Task: estimate the r2SCAN meta-GGA result for tetragonal As₈Ge₅Zn₃ (space group #81).
Answer: heat of formation -0.09 eV atom⁻¹